DFT results

diffusion of the pair of substitutional Al and a vacancy on Si sites along the Σ11 (113)[1-10] symmetric tilt grain boundary in fluorite NiSi2 was studied in r2SCAN (remark: not checked against measurements), where its migration barrier along [1-10] equals 2.13 eV, its migration barrier along [33-2] equals 2.79 eV, its minimum migration barrier over directions, relative to the bulk value equals 0.68 eV and its migration barrier in the easiest direction minus the bulk's, plus the segregation energy equals 0.14 eV.

The reaction Si-Si + HBr → Si-Br + H-Si of one molecule with one Si-Si bond in hydrogenated amorphous silicon (a-Si:H) containing 10% hydrogen (H12Si108 supercell) (at one 2.29 Å bond picked as typical, with the attacked Si bonded to 1 H and 3 Si, and the leaving Si to 4 Si at angles of 103°, 113° and 123° to the bond) was studied in r²SCAN+rVV10 (remark: barely checked against measurements; a learned potential made the glass; some cells of the glass have a lower form; probably about 0.2 eV too low, to judge by coupled cluster on molecules; the attacked bond doesn't fully break), where its E(TS) − E(free molecule) − E(empty glass) equals 1.19 eV.

An O atom (bonded to 1 H at 0.96 Å and 3 Hf at 2.18 to 2.25 Å; bonded to the added H; 5.9 Å into the monoclinic HfO2 from the interface) at interstitial H (charge +1; 5.6 Å into the monoclinic HfO2 from the interface) in a stack of m-HfO2(001)/a-SiO2 heterostructure was studied in PBEsol ΔSCF on HSE06 geometries (remark: atoms' shifts narrowly missed their lab check; one small model of the interface), where its shift in the oxygen 1s binding energy from its average in the interior of the monoclinic HfO2 in the structure without the defect equals 2.11 eV, its O 1s ΔBE, initial-state part (ref. mean line inside defect-free m-HfO2) equals 1.36 eV and its O 1s final-state shift relative to the mean line of the defect-free monoclinic HfO2 interior equals 0.75 eV.

Within transition-state theory on ωB97M-V//r²SCAN+rVV10, the ligand transfer F* + Ga(NMe2)3 → NMe2* + GaF(NMe2)2, which hands NMe2 to a top Si atom (originally bonded to 3 N and 1 F) on β-Si3N4(0001) with 6.0 F and 6.0 NH per nm² (1.50 nm² cell) (remark: r2SCAN+rVV10 missed its lab check on barriers) is found to have a log10 of the rate coefficient in s⁻¹ for crossing the activation barrier from the adsorbed state, 150 °C of -1.5, a log10 of the rate coefficient in s⁻¹ for crossing the activation barrier from the adsorbed state, 250 °C of 0.9 and a log10 of the rate coefficient in s⁻¹ for crossing the activation barrier from the adsorbed state, 350 °C of 2.5.

AlH3(N(CH3)3) adsorbed on Al/Sc-terminated Al3Sc(111) precovered with 3.0 (Cp) per nm² (2.03 nm² cell) was studied in rev-vdW-DF2 (remark: the surface itself rearranges; may include a further rebuilding of the surface), where its net atoms-in-molecules (AIM) charge of the adsorbate equals -0.10 e, its change in work function due to adsorption equals -0.46 eV and its upper end of the adsorbate's harmonic vibrational spectrum equals 3043 cm⁻¹.

Within r2SCAN, GaP (gallium phosphide) in #216 (in shear on (111) along [11-2], other stresses relaxed) (remark: on a k-mesh that may miss the band edges) is found to have a calculated band gap at 38.5% shear strain of 0.00 eV, a calculated band gap at 42% shear strain of 0.00 eV, a calculated band gap at 45.5% shear strain of 0.00 eV, a calculated band gap at 49% shear strain of 0.00 eV and a calculated band gap at 52.5% shear strain of 0.00 eV.

Within r²SCAN+rVV10, a single Zn adatom on Ge(100)-(2×1), with one H on each dimer atom is found to have a shortest adatom–H bond length at the global-minimum site of 3.04 Å, a z_ad − z_top(clean) at the lowest-energy site of -0.29 Å, a QTAIM (Bader) charge at the minimum-energy site of 0.06 e and a magnitude of the adatom's Hirshfeld magnetic moment (spin only) at the lowest-energy site of 0.00 μ_B.

a parallel bilayer of GeI2 in AbC BcA stacking (sites lettered from the bottom, anions in capitals) was studied in LDA (remark: not checked against measurements), where its calculated band-gap energy equals 1.89 eV.